α-Al2O3 (R-3c), La on Al's site next to interstitial O, charge +1, spin 1/2, about C1 symmetry, nucleus: Al with 6 O at 1.77 to 1.96 Å, 1.78 Å from the atom with the most spin by PBEsol on HSE06 geometries -> ²⁷Al C_Q -10.3 MHz, spin-up minus spin-down electron count in the atom's Voronoi cell -0.001 electrons
AlN (aluminum nitride), Ni_Al, charge 0, spin 3/2, about C3v symmetry, nucleus: Al with 4 N at 1.88 to 1.90 Å, 3.08 Å from the atom with the most spin, mean of 3 alike by DFT-HSE06 -> ²⁷Al C_Q 2.13 MHz, η 0.09, spin-up minus spin-down electron count in the atom's Voronoi cell 0.005 electrons, site-projected net spin of p character (PAW sphere) 0.001 electrons, d contribution to the site's PAW-sphere spin magnetisation 0.002 electrons